{"formula": "reaction Mo((CH3)3CN)Cl* → Mo((CH3)3CN)* + Cl* on Mo(110)", "xc": "RPBE//rev-vdW-DF2", "remark": "this method puts whole depositions too far uphill; a bond is so stretched that an adsorbate may be little more than its pieces; a ligand is bound by another atom than usual", "reaction energy (each species adsorbed separately) [eV]": -0.24}
{"formula": "surface reaction SiH₃CH₃_ad → SiH₂CH₃_ad + H_ad on Si-terminated MoSi₂(112) (tetragonal phase) in the presence of 14.5 coadsorbed F per nm²", "case": "supercell area of 1.24 nm²", "xc": "harmonic transition-state theory on optB88-vdW//rev-vdW-DF2", "remark": "the same calculation in rev-vdW-DF2 missed its lab check on clean surfaces' barriers; the surface itself rearranges; the layer has a lower arrangement that the search missed; the layer rearranges into a higher form than its reference, and a lower one may exist; may include a further rebuilding of the surface", "log10 of the forward rate constant in s⁻¹ (200 °C)": 2.4, "log10 of the forward rate constant in s⁻¹ (300 °C)": 3.9, "log10 of the forward rate constant in s⁻¹ (400 °C)": 5.0, "log10 of the backward rate constant in s⁻¹ (300 °C, per site at unit coverages)": 5.6}